Task: estimate the PET-OMat-S (machine-learned potential) result for TiCo4Cu3 (space group I4/mmm).
Answer: lowest zone-centre optic mode frequency (negative when imaginary) 138.3 cm-1